{"formula": "Cl on O's site in amorphous In-Ga-Zn oxide (In:Ga:Zn = 2:3:1)", "case": "at an O site originally bonded to Ga at 1.85 Å, Ga at 2.02 Å, In at 2.09 Å, Fermi level at the conduction band minimum, against ½Cl2 and ½O2", "xc": "DD-PBE0", "remark": "a learned potential made the glass; not checked against measurements; one site in one model", "formation energy (charge +1) [eV]": 1.77, "formation energy (charge -1) [eV]": 3.41}
{"formula": "Ru2Si", "sg": "Pnma", "xc": "RPBE//rev-vdW-DF2", "formation energy [eV/atom]": -0.38}